Cl-decorated interface (11.5 Cl/nm²) between the Al and Al₂ terminations of θ-CuAl₂(110), listed from the bottom up, close-packed rows parallel
functional: LAK + Landauer transport
remark: the same calculation in r2SCAN missed its lab check on sharp joins of pure metals; an idealized interface; may not be converged; tunneling, so only an order of magnitude; a lower structure may exist
specific resistance: 2320 fΩ m²
mean electron reflection probability: 100 %
Landauer conductance per area: 0.0004309 ×10¹⁵ S/m²

asymmetric 44.4° grain boundary (1 -11 5)/(-1 -1 1) (Σ21) in CsCl-type IrAl
functional: LAK + Landauer transport
remark: the same calculation in r2SCAN missed its lab check on pure metals' clean boundaries; a form of nearly equal energy has another resistance; may not be converged
specific resistance: 8.19 fΩ m²
mean electron reflection probability (incident from the (1 -11 5) grain): 69.7 %
mean electron reflection probability (incident from the (-1 -1 1) grain): 70.0 %
Landauer conductance per area: 0.08525 ×10¹⁵ S/m²

hcp Ti (213̄4) twin boundary
functional: LDA + Landauer transport
remark: the same calculation in r2SCAN missed its lab check; its magnetic state is unsure
specific resistance: 1.97 fΩ m²
mean electron reflection probability: 56.7 %
Landauer conductance per area: 0.2872 ×10¹⁵ S/m²

(11-23) twin boundary in WC-type WC
functional: r2SCAN + Landauer transport
remark: this method missed its lab check on pure metals' clean boundaries
specific resistance: 10.7 fΩ m²
mean electron reflection probability: 73.5 %
Landauer conductance per area: 0.06902 ×10¹⁵ S/m²

interface between bcc tantalum (110) and fcc iridium (111), listed from the bottom up, matched at 5:6 surface cells, strained by up to 0.6%, each crystal's close-packed rows turned from the last one's by 19°
functional: r2SCAN + Landauer transport
remark: this method missed its lab check; an idealized interface
specific resistance: 0.793 fΩ m²
mean electron reflection probability (incident from the lower Ta): 56.5 %
mean electron reflection probability (incident from the upper Ir): 60.9 %
Landauer conductance per area: 0.7399 ×10¹⁵ S/m²

39° asymmetrical (2 1̄ 2)//(3 7̄ 14) boundary in C11b-structured MoSi₂
functional: r2SCAN + Landauer transport
remark: this method missed its lab check on pure metals' clean boundaries; a lower structure may exist; a form of nearly equal energy has another resistance; sensitive to the cell, as the crystal has few channels
specific resistance: 21.5 fΩ m²
mean electron reflection probability (incident from the (2 -1 2) grain): 72.6 %
mean electron reflection probability (incident from the (3 -7 14) grain): 74.5 %
Landauer conductance per area: 0.03417 ×10¹⁵ S/m²

the asymmetric 52.2° grain boundary (3 -4 0)/(2 -11 10) (Σ75) in bcc W
functional: PBEsol+SOC + Landauer transport
remark: the same calculation in r2SCAN missed its lab check
specific resistance: 1.70 fΩ m²
mean electron reflection probability (incident from the (3 -4 0) grain): 56.6 %
mean electron reflection probability (incident from the (2 -11 10) grain): 56.3 %
Landauer conductance per area: 0.3313 ×10¹⁵ S/m²

Σ83 (735)[11-2] symmetric tilt grain boundary in fluorite CoSi2
functional: LAK + Landauer transport
remark: the same calculation in r2SCAN missed its lab check on pure metals' clean boundaries; may depend on the cell's size
specific resistance: 1.69 fΩ m²
mean electron reflection probability: 57.6 %
Landauer conductance per area: 0.3415 ×10¹⁵ S/m²

C49-ZrSi₂(001)/O (7.3 nm⁻²)/C49-ZrSi₂(001) structure, listed from the bottom up, close-packed rows parallel
functional: r2SCAN + Landauer transport
remark: this method missed its lab check on sharp joins of pure metals; an idealized interface; may not be converged; a lower structure may exist
specific resistance: 6.09 fΩ m²
mean electron reflection probability: 69.4 %
Landauer conductance per area: 0.1138 ×10¹⁵ S/m²

hcp Ru(0001) / Nb-terminated A15 Nb3Al(001) junction, listed from the bottom up, matched at 17:4 surface cells, strained by up to 1.6%, each crystal's close-packed rows turned from the last one's by 7°
functional: PBEsol + Landauer transport
remark: the same calculation in r2SCAN missed its lab check on sharp joins of pure metals; an idealized interface; may not be converged
specific resistance: 1.58 fΩ m²
mean electron reflection probability (incident from the lower Ru): 76.5 %
mean electron reflection probability (incident from the upper Nb3Al): 48.8 %
Landauer conductance per area: 0.3953 ×10¹⁵ S/m²

the (10-14)[1-210] symmetric tilt grain boundary in hcp Hf
functional: PBEsol+SOC + Landauer transport
remark: the same calculation in r2SCAN missed its lab check
specific resistance: 2.84 fΩ m²
mean electron reflection probability: 62.0 %
Landauer conductance per area: 0.2187 ×10¹⁵ S/m²

Σ61 (11 1 0)[001] symmetric tilt grain boundary in bcc Ta
functional: PBEsol + Landauer transport
remark: the same calculation in r2SCAN missed its lab check
specific resistance: 0.303 fΩ m²
mean electron reflection probability: 35.5 %
Landauer conductance per area: 1.171 ×10¹⁵ S/m²